Calculated properties

Within WC, spinel ZnFe2O4 (Fd-3m) (no spin) (remark: doubtful: it includes the strain energy of another functional's geometry) is found to have a ΔE relative to the FM-initialized calculation of -207.8 meV per Fe atom. Within PBE, tetragonal Na$_{2}$FeCdAs$_{2}$ (#115) (antiferromagnetic order between adjacent (001) planes) (remark: doubtful: it includes the strain energy of another functional's geometry) is found to have a ΔE relative to the FM-initialized calculation of -24.89 meV per Fe atom. Within PBEsol, antiperovskite tetrairon nitride (antiferromagnetic order between adjacent (111) planes) (remark: doubtful: it includes the strain energy of another functional's geometry) is found to have a ΔE relative to the FM-initialized calculation of 134.5 meV per Fe atom. orthorhombic Pb$_{2}$FeNbO$_{6}$ (#25) (antiferromagnetic order between adjacent (010) planes) was studied in r²SCAN (remark: doubtful: it includes the strain energy of another functional's geometry), where its ΔE relative to the FM-initialized calculation equals -126.4 meV per Fe atom. Within r²SCAN, tetragonal barium iron niobate (#123) (antiferromagnetic order between adjacent (100) planes) (remark: doubtful: it includes the strain energy of another functional's geometry) is found to have a ΔE relative to the FM-initialized calculation of -89.27 meV per Fe atom. tetragonal Fe$_{4}$AsPCl$_{2}$ (#99) (antiferromagnetic order between adjacent (100) planes) was studied in vdW-DF-cx (remark: doubtful: it includes the strain energy of another functional's geometry), where its ΔE relative to the FM-initialized calculation equals 137.7 meV per Fe atom. hexagonal Ta$_{3}$FeS$_{6}$ (#182) (non-spin-polarized) was studied in r²SCAN (remark: doubtful: it includes the strain energy of another functional's geometry), where its ΔE relative to the FM-initialized calculation equals 144.3 meV per Fe atom. Within WC, L12 triiron aluminide (non-spin-polarized) (remark: doubtful: it includes the strain energy of another functional's geometry) is found to have a ΔE relative to the FM-initialized calculation of 323.1 meV per Fe atom. FeB (Pnma) (no spin) was studied in PW91 (remark: doubtful: it includes the strain energy of another functional's geometry), where its ΔE relative to the FM-initialized calculation equals 120.2 meV per Fe atom. Within PW91, rhombohedral Fe$_{2}$Pt$_{3}$ (#166) (non-spin-polarized) (remark: doubtful: it includes the strain energy of another functional's geometry) is found to have a ΔE relative to the FM-initialized calculation of 176.0 meV per Fe atom. rhombohedral iron platinum (#166) (non-spin-polarized) was studied in PBE (remark: doubtful: it includes the strain energy of another functional's geometry), where its ΔE relative to the FM-initialized calculation equals 647.0 meV per Fe atom. tetragonal Fe$_{2}$PBr (#99) (non-spin-polarized) was studied in PBE+D3(BJ) (remark: doubtful), where its ΔE relative to the FM-initialized calculation equals 101.5 meV per Fe atom. ScTa3Fe8 (P3m1) (no spin) was studied in WC (remark: doubtful: it includes the strain energy of another functional's geometry), where its ΔE relative to the FM-initialized calculation equals 56.11 meV per Fe atom. tetragonal Sr$_{2}$Fe$_{2}$O$_{5}$ (#123) (non-spin-polarized) was studied in r²SCAN (remark: doubtful: it includes the strain energy of another functional's geometry), where its ΔE relative to the FM-initialized calculation equals 1856 meV per Fe atom. Within PBE, rhombohedral iron palladium (#166) (antiferromagnetic order between adjacent (11-20) planes) (remark: doubtful: it includes the strain energy of another functional's geometry) is found to have a ΔE relative to the FM-initialized calculation of 231.9 meV per Fe atom. Within PW91, tetragonal FeYAsS (#129) (non-spin-polarized) (remark: doubtful: it includes the strain energy of another functional's geometry) is found to have a ΔE relative to the FM-initialized calculation of 9.05 meV per Fe atom. Within WC, NaFeO2 (R-3m) (spins alternating (10-11) planes) (remark: doubtful: it includes the strain energy of another functional's geometry) is found to have a ΔE relative to the FM-initialized calculation of 32.15 meV per Fe atom. Within r²SCAN, cubic BaPbFeBiO$_{6}$ (#216) (antiferromagnetic order between adjacent (111) planes) (remark: doubtful: it includes the strain energy of another functional's geometry) is found to have a ΔE relative to the FM-initialized calculation of -205.3 meV per Fe atom. Fe2Ta4S5Se5 (Cm) (spins alternating (001) planes) was studied in LDA (remark: doubtful: it includes the strain energy of another functional's geometry), where its ΔE relative to the FM-initialized calculation equals -2.42 meV per Fe atom. rhombohedral ScBiFe$_{2}$O$_{6}$ (#146) (non-spin-polarized) was studied in AM05 (remark: doubtful: it includes the strain energy of another functional's geometry), where its ΔE relative to the FM-initialized calculation equals 365.9 meV per Fe atom. Within r²SCAN, tetragonal RbFe$_{2}$Bi$_{2}$ (#139) (antiferromagnetic order between adjacent (001) planes) (remark: doubtful: it includes the strain energy of another functional's geometry) is found to have a ΔE relative to the FM-initialized calculation of 5.22 meV per Fe atom. monoclinic FeNbTe$_{3}$ (#11) (antiferromagnetic order between adjacent (010) planes) was studied in r2SCAN+rVV10 (remark: doubtful: it includes the strain energy of another functional's geometry), where its ΔE relative to the FM-initialized calculation equals -18.39 meV per Fe atom. Within PBE, tetragonal Sr$_{2}$FeO$_{3}$Cl (#129) (non-spin-polarized) (remark: doubtful: it includes the strain energy of another functional's geometry) is found to have a ΔE relative to the FM-initialized calculation of 1165 meV per Fe atom. tetragonal iron(II) tantalate (#136) (antiferromagnetic order between adjacent (001) planes) was studied in PBEsol+U (remark: doubtful: it includes the strain energy of another functional's geometry), where its ΔE relative to the FM-initialized calculation equals 2.83 meV per Fe atom. hexagonal LaFe$_{3}$Si$_{2}$ (#191) (non-spin-polarized) was studied in LDA (remark: doubtful: it includes the strain energy of another functional's geometry), where its ΔE relative to the FM-initialized calculation equals 28.30 meV per Fe atom. Within WC, hexagonal Laves phase ScFe$_{2}$ (non-spin-polarized) (remark: doubtful: it includes the strain energy of another functional's geometry) is found to have a ΔE relative to the FM-initialized calculation of 80.79 meV per Fe atom. Within PBEsol, ScFe6Ge6 (P6/mmm) (spins alternating (0001) planes) (remark: doubtful: it includes the strain energy of another functional's geometry) is found to have a ΔE relative to the FM-initialized calculation of -35.32 meV per Fe atom. Within PBEsol, ferberite (iron tungstate) (non-spin-polarized) (remark: doubtful: it includes the strain energy of another functional's geometry) is found to have a ΔE relative to the FM-initialized calculation of 514.8 meV per Fe atom. hexagonal Fe$_{6}$GaAs (#187) (non-spin-polarized) was studied in SCAN (remark: doubtful: it includes the strain energy of another functional's geometry), where its ΔE relative to the FM-initialized calculation equals 798.1 meV per Fe atom. brunogeierite (GeFe$_{2}$O$_{4}$) (non-spin-polarized) was studied in PBE, where its ΔE relative to the FM-initialized calculation equals 915.5 meV per Fe atom. Within r²SCAN, CaFeSi$_{2}$O$_{6}$ hedenbergite (antiferromagnetic order between adjacent (001) planes) (remark: doubtful: it includes the strain energy of another functional's geometry) is found to have a ΔE relative to the FM-initialized calculation of 0.20 meV per Fe atom. Within PBEsol, γ′-Fe$_{4}$C (non-spin-polarized) (remark: doubtful: it includes the strain energy of another functional's geometry) is found to have a ΔE relative to the FM-initialized calculation of 280.9 meV per Fe atom.